| Crystal | Space group | Case | Functional | Remark | me* [m0] |
|---|---|---|---|---|---|
| BeCdSnPbP4 | I-4 | - | r²SCAN | doubtful: the gap is so narrow that the bands may be inverted | 0.19 |
| monoclinic Ag2ZnSiS2Se2 | C2, monoclinic | - | PBEsol | - | 0.14 |
| rhombohedral Cd2Mg5S4Se3 | R3m, rhombohedral | - | optPBE-vdW | - | 0.20 |
| tetragonal CdCrSi4O10 | P4/ncc, tetragonal | - | PBEsol | - | 0.54 |
| trigonal NaFeAlH6 | P312, trigonal | - | HSE06 | - | 1.09 |
| monoclinic Te2SeSO8 | Cm, monoclinic | +1% uniaxial deformation along [010] | TASK | - | 0.56 |
| monoclinic C5FeO5 | C2/c, monoclinic | external pressure of 1.5 GPa | LDA | - | 4.32 |
| Y2O2Te | I4/mmm | -1% biaxial strain in the (110) plane | r²SCAN | doubtful | 1.79 |